{"formula": "CdO", "sg": "Fm-3m", "lab value": "zone-centre TO phonon = 270 cm⁻¹ (cubic)", "xc": "MS2", "transverse optical phonon frequency at the Γ point [cm-1]": 262}